| Crystal | Space group | System | Theory | Remark | Result |
|---|---|---|---|---|---|
| AgCuGaBS4 | Pc | P on S's site | the study of a defect (r2SCAN+rVV10, against HSE06's band edges) | - | peak energy of the acceptor's emission 1.77 eV; defect's formation energy in mid-gap, under the growth that favours it 1.00 eV |
| AlPaO4 | I41/amd | N on O's site | the study of a defect (r2SCAN, against HSE06's band edges) | - | peak energy of the acceptor's emission 1.50 eV; defect's formation energy in mid-gap, under the growth that favours it 2.24 eV |
| PaON | Pnma | substitutional C impurity at the N site | r2SCAN, against HSE06's band edges | - | peak energy of the acceptor's emission 1.72 eV; defect's classical barrier to capture 1.85 eV |
| AlPaBr6Cl2 | C2 | Se on Br's site | the study of a defect (r2SCAN+rVV10, against HSE06's band edges) | relaxed again to a volume 11% smaller than its try's | peak energy of the acceptor's emission 1.11 eV |
| ilmenite CdTiO3 | - | substitutional N impurity at the O site | r2SCAN+rVV10, against HSE06's band edges | - | peak energy of the acceptor's emission 1.93 eV; defect's classical barrier to capture 0.94 eV |